- Sr<sub>3</sub>In<sub>2</sub>P<sub>4</sub> in Pnnm, point defect C<sub>P</sub>, at (x, y, z) = (0.24, 0.57, 0), Wyckoff 4g: r2SCAN+rVV10 with HSE06 band edges transition level above valence band (0/-1) 0.69 eV, transition level below conduction band (0/-1) 0.63 eV